Calculated properties

Within DFT-r2SCAN, a pair of H atoms in an O vacancy of amorphous InGaZnO4 (cooling rate 3 K/ps) (averaged over sites, Fermi level at EC, chemical potentials from ½O2 and ½H2) (remark: a learned potential made the glass; not checked against measurements) is found to have a formation energy (charge +2) of 2.62 eV and a formation energy (charge 0) of 4.05 eV.
Within r2SCAN+rVV10//rev-vdW-DF2, CNH* on Si-terminated TiSi2(021) (C49 phase, cell with a < c < b) (remark: the same calculation in rev-vdW-DF2 missed its lab check) is found to have a formation energy (against CH4(g), NH3(g) and H2(g)) of 1.97 eV.
SiI2OH(ads) on Si-terminated WSi2(112), tetragonal phase was studied in rev-vdW-DF2 (remark: this method missed its lab check; some starts fell apart, so it may be short-lived), where its formation energy (against H2O(g), SiH4(g), HI(g) and H2(g)) equals -3.69 eV.
CCCC adsorbed on Al/Sc-terminated Al3Sc(111) was studied in optB88-vdW//rev-vdW-DF2 (remark: the same calculation in rev-vdW-DF2 missed its lab check), where its formation energy (against CH4(g) and H2(g)) equals 6.75 eV.
the CH2N adsorbate on the Al/Ni-terminated NiAl(110) facet was studied in rev-vdW-DF2 (remark: this method missed its lab check), where its formation energy (against CH4(g), NH3(g) and H2(g)) equals 1.21 eV.
Within RPBE//rev-vdW-DF2, the cyclo-CH2CHCHCHCHCH adsorption structure on Rh(111) (remark: the same calculation in rev-vdW-DF2 missed its lab check) is found to have a formation energy (against CH4(g) and H2(g)) of 6.49 eV.
CCHCHCHO/W(110) was studied in r2SCAN+rVV10//rev-vdW-DF2 (remark: the same calculation in rev-vdW-DF2 missed its lab check), where its formation energy (against CH4(g), H2O(g) and H2(g)) equals 2.51 eV.
Within rev-vdW-DF2, CHNH2/Ru(10-11) (remark: this method missed its lab check) is found to have a formation energy (against CH4(g), NH3(g) and H2(g)) of 0.21 eV.
Cl interstitial in amorphous In-Ga-Zn-O (In:Ga:Zn = 3:2:1) (where the charge -1 state is a chloride ion with Cl bound to one Ga at 2.33 Å and one In at 2.79 Å, Fermi energy at the conduction band edge, relative to half a Cl2 molecule) was studied in DD-PBE0 (remark: a learned potential made the glass; not checked against measurements; one site in one model), where its formation energy (charge -1) equals -1.50 eV.
Within DFT-HSE06, O_i in a-Ga-Zn-O (Ga:Zn = 1:2) (peroxide dumbbell when relaxed at charge 0, O–Ga 1.89 Å and O–Zn 2.03 Å at one end, O–Zn 2.05/2.23/2.24 Å at the other, εF at CBM, vs. ½O2) (remark: a learned potential made the glass; not checked against measurements, and a related check on crystals missed; one site in one model) is found to have a formation energy (charge 0) of 0.65 eV and a formation energy (charge -2) of -2.10 eV.
Within DFT-r2SCAN, O_i in a-In-Ga-O (In:Ga = 3:1) (at a site where it rests at charge 0 as a peroxide ion, with O bonded to In at 2.12 Å, In at 2.13 Å, In at 2.63 Å, and O bonded to In at 2.16 Å, In at 2.41 Å, In at 2.54 Å, Fermi level at the conduction band minimum, against ½O2) (remark: a learned potential made the glass; not checked against measurements, and a related check on crystals missed; one site in one model) is found to have a formation energy (charge 0) of 0.74 eV and a formation energy (charge -2) of -0.11 eV.
Within optB88-vdW//rev-vdW-DF2, Zr(N(CH3)2)3 adsorbed on Si-terminated ZrSi2(021) (axes c < a < b) (remark: the same calculation in rev-vdW-DF2 missed its lab check) is found to have a formation energy (against Zr(s), CH4(g), NH3(g) and H2(g)) of 1.84 eV.